DFT results

Formula & Space group & Case & Functional & Remark & Result \\
\hline
Ti$_3$Cu$_2$ & I4/mmm & phosphorus at an interstitial site ($\mathrm{P_{i}}$) & r²SCAN & - & binding energy of one added P atom 1.83 eV; volume that one added P atom takes up 19.8 Å³; change of the cell's net moment with one P atom added 0.02 μB \\
La$_3$PbSn$_6$ & Cmmm & phosphorus at an interstitial site ($\mathrm{P_{i}}$) & r²SCAN & with the framework broken & binding energy of one added P atom -0.14 eV \\
Zr$_3$Ta$_2$C$_5$ & R$\bar{3}$m & phosphorus at an interstitial site ($\mathrm{P_{i}}$) & r²SCAN & with one C atom pushed out of its site & binding energy of one added P atom -4.33 eV; volume that one added P atom takes up 15.5 Å³ \\
ScZr$_3$N$_4$ & Pm$\bar{3}$m & phosphorus at an interstitial site ($\mathrm{P_{i}}$) & r²SCAN & with one N atom pushed out of its site & binding energy of one added P atom -5.59 eV; volume that one added P atom takes up 21.6 Å³ \\